BaSrMgP2 (Cm) | GGA-PBEsol (remark: doubtful) | direction-averaged optical dielectric constant: 8.542 | direction-averaged n(0): 2.923
In2 S4 Te1 (C2/m), (001) biaxial strain, ε = -1.5% | HSE06+D3 (remark: without LO-TO splitting) | highest phonon wavenumber at q = 0 (without LO–TO splitting): 362 1/cm
Rh1 Ru2 (P$\bar{6}$m2) | GGA-PBEsol | DOS near E$_F$ (about ±0.2 eV): 0.929 states/eV per atom
Ni3 Pt1 Sb4 Sc4 (P$\bar{4}$3m) | PET-OMAD-S (machine-learned potential) | aggregate shear-wave velocity V$_S$: 2.836 km s⁻¹ | θ$_D$ from elastic constants: 351.6 K